Calculated properties

We ran r²SCAN with HSE06 band edges on Eu_Ag in AgAlO₂ (P6₃/mmc) (remark: further charges may be stable) and found that its unpaired electron count at charge +2 is 6, its unpaired electron count at charge +1 is 7 and its unpaired electron count at charge 0 is 8. We ran r²SCAN with HSE06 band edges on V_Ba in BaMgAsF (P4/nmm) (under the most favorable growth conditions for the defect) (remark: further charges may be stable) and found that its formation energy at the VBM for charge state -2 is 4.50 eV. When Mg₂OS(010) surface (Pmmn) (outermost layer Mg₂OS, subsurface Mg₂OS, from the bulk band edges) is calculated with r2SCAN meta-GGA, the ionisation energy is 4.93 eV. We ran r2SCAN meta-GGA on rock-salt LaN(311) surface (Fm-3m) (outermost layer a half layer of La, subsurface N) and found that its direction-averaged surface stress (tensile positive) is 0.6 N/m. When Mg_In in InSbO₄ (P2₁/c) is calculated with r²SCAN with HSE06 band edges (remark: further charges may be stable), the emission FWHM at room temperature for electron capture in charge state 0 is 0.63 eV. We ran r2SCAN meta-GGA on the (013) surface of Ca3Al2Si2 (Immm) (ending in Ca over Al) and found that its Δz of surface Ca (positive away from the slab center) is -0.35 Å. We ran r2SCAN meta-GGA on neutral V_Lu in Lu₂Si₂O₇ (P4₃2₁2) (Lu-rich limit) and found that its unrelaxed formation energy E_f is 16.56 eV and its change in total magnetization is 1 Bohr magnetons. We ran HSE06 hybrid DFT on Sr₂FeUO₆(001) surface (P2₁/c) (outermost layer a half layer of Sr₂O₂, subsurface 2 O, from the bulk band edges) and found that its electron affinity (EA) is 1.04 eV. When the (Nb_Ti + V_Ti) complex in anatase TiO₂ (I4₁/amd) is calculated with HSE06 hybrid DFT (remark: the host may rearrange around Nb_Ti–v_Ti(0); the host may rearrange around v_Ti(0)), the pair binding energy (neutral pair from neutral constituents, positive = bound) is 1.96 eV. When V_Cu in CuZnGaSe₃ (Cm) is calculated with r²SCAN with HSE06 band edges, the (0/-1) thermodynamic transition level above the valence band edge is 0.04 eV and the (0/-1) thermodynamic transition level below the conduction band edge is 1.15 eV. We ran DD-RSH-CAM on V_S in AuPS₄ (P-1) (crystallographic site 2i, (x, y, z) = (0.19, 0.77, 0.48)) (remark: From another starting structure this defect rearranged the whole cell, so a lower form exists, its energies are upper limits, and its levels may be wrong) and found that its (0/-1) thermodynamic transition level above the valence band edge is 2.05 eV and its (0/-1) thermodynamic transition level below the conduction band edge is 0.38 eV. When V_Li in LiTlHPO₃ (C2) is calculated with DD-RSH-CAM (remark: further charges may be stable), the (0/-1) thermodynamic transition level above the valence band edge is 1.72 eV, the (0/-1) thermodynamic transition level below the conduction band edge is 4.63 eV, the (-1/-2) thermodynamic transition level above the valence band edge is 5.83 eV, the (-1/-2) thermodynamic transition level below the conduction band edge is 0.52 eV, the (-2/-3) thermodynamic transition level above the valence band edge is 6.22 eV and the (-2/-3) thermodynamic transition level below the conduction band edge is 0.13 eV. We ran r²SCAN+rVV10 on neutral V_K in KBa₄Sb₃O (I4/mcm) (K-rich limit) and found that its unrelaxed formation energy E_f is 2.19 eV and its change in total magnetization is 0.9 Bohr magnetons. We ran r²SCAN+rVV10 with HSE06 band edges on S vacancy in Dy4Te3S4 (C2/m) (site 4g at 0 0.28 0) (remark: further charges may be stable) and found that its 0–0 transition energy for hole capture starting from charge state +1 is 1.33 eV, its lattice reorganization energy λ (h⁺ capture, initial q = +1) is 0.73 eV, its mean phonon energy ħω for hole capture at q = +1 is 13 meV, its Huang–Rhys factor (lower bound) for hole capture in the +1 charge state is 58.6, its ΔEb (classical, nonradiative hole capture, q = +1) is 0.12 eV and its emission maximum assuming radiative hole capture by a center of charge +1 is 0.59 eV. When ZnBeS₂(110) surface (Pna2₁) (outermost layer ZnS, subsurface ZnS, from the bulk band edges) is calculated with HSE06 hybrid DFT, the ionisation energy is 6.73 eV. When LaScTeO₆(10-10) surface (P-31c) (outermost layer Sc (out of ScTe), subsurface 2 O, 2 O, Te (out of ScTe) and 2 O) is calculated with r2SCAN meta-GGA, the Δz of surface Sc (positive away from the slab center) is -0.25 Å. When Laᵢ in La₂W₂O₉ (P-1) is calculated with r²SCAN with HSE06 band edges, the unpaired electron count at charge +3 is 0.00, the unpaired electron count at charge +2 is 1, the unpaired electron count at charge +1 is 0.00 and the unpaired electron count at charge 0 is 1. When the (001) surface of Al2V4O9 (C2/c) (ending in V over 3 O) is calculated with r²SCAN+U, the direction-averaged surface stress (tensile positive) is -1.4 N/m. When F_S in BaPt₂S₃ (P4₁2₁2) (8b (0.17, 0.26, 0.75)) is calculated with r²SCAN with HSE06 band edges (remark: further charges may be stable), the (+1/-1) thermodynamic transition level above the valence band edge is 0.92 eV and the (+1/-1) thermodynamic transition level below the conduction band edge is 1.15 eV. When Mg on Al's site in AgCd2AlS4 (I-42m) (in the growth that favours it most) is calculated with r²SCAN with HSE06 band edges (remark: further charges may be stable), the formation energy with the Fermi level at midgap is 0.58 eV. We ran r2SCAN meta-GGA on Sr₂Pt₂In(11-1) surface (C2/c) (outermost layer In, subsurface Sr) and found that its surface energy is 0.78 J m-2. We ran r²SCAN with HSE06 band edges on Ti_Ca in CaTiTeO₆ (P312) and found that its unpaired electron count at charge +2 is 0.00, its unpaired electron count at charge +1 is 1 and its unpaired electron count at charge 0 is 0.00. We ran CCSD(T) embedded in RPA+ on interstitial carbon (Cᵢ) diffusion in ZnSe (zinc-blende, charge state +2) (remark: this method missed its lab check) and found that its migration energy for three-dimensional diffusion is 0.70 eV. When AgMg₂GaS₄(001) surface (I-42m) (outermost layer a half layer of Mg, subsurface 2 S) is calculated with r2SCAN meta-GGA, the occupied surface-state level above the bulk VBM is 0.61 eV and the direction-averaged surface stress (tensile positive) is -1.0 N/m.